Simulation summary

Formula, Space group, System, Method, Remark, Result
GaAl3As4, P-3m1, "(11-20) surface, 5.6 Å film", PBE, doubtful: it includes the strain energy of another functional's geometry, E_surf 0.51 J m-2
stishovite (SiO2), P42/mnm, "neutral V_O defect, 24-atom supercell at +1.5% (001) epitaxial strain", PBEsol, -, average outward displacement of the defect's nearest neighbors -0.035 Å; greatest distance moved by any host atom 0.086 Å
yttrium scandium aluminum nitride (Y3Sc2AlN6), P3m1, "Ti_Sc defect (site 2 of 2), 1 in every 6 substituted", PBE, -, energy of substitution 0.43 eV
CaCu5-type LaNi5, P6/mmm, "neutral La vacancy, 36-atom cell", PW91, -, D(E) averaged from about 0.4 eV below to about 0.4 eV above EF 1.209 states/eV per atom; DOS spin polarization near EF -34.12 %; largest atomic spin magnetic moment 0.424 μB